Simulation summary

1. formation of cyclo[C(CH2)CHCHCHCH]* and O* from cyclo[C(CH2O)CHCHCHCH]* on the Ir(100) facet: harmonic transition-state theory on r²SCAN+rVV10//rev-vdW-DF2 (remark: the same calculation in rev-vdW-DF2 missed its lab check on barriers; the barrier may be too low, as DFT didn't follow the whole path) log10 of the forward rate constant in s⁻¹ at 200 °C 2.8, log10 of the forward rate constant in s⁻¹ at 300 °C 4.7, log10 of the forward rate constant in s⁻¹ at 400 °C 6.0, 300 °C reverse rate constant per site at unit coverages, log10(k/s⁻¹) 1.8
2. reaction of adsorbed BF with adsorbed H to form adsorbed HF and adsorbed B on rhodium (100): harmonic transition-state theory on rev-vdW-DF2 (remark: this method missed its lab check on barriers) log₁₀(k1/s⁻¹), forward step, per site with θ = 1 for each adsorbed reactant, T = 200 °C -8.1, log₁₀(k1/s⁻¹), forward step, per site with θ = 1 for each adsorbed reactant, T = 300 °C -4.4, log₁₀(k1/s⁻¹), forward step, per site with θ = 1 for each adsorbed reactant, T = 400 °C -1.8, 300 °C reverse rate constant per site at unit coverages, log10(k/s⁻¹) 6.8